First-principles data

alpha-Al₂O₃ (space group R3̄c) | GGA-PBE (remark: doubtful) | hole effective mass (harmonic mean over directions) 1.239 m₀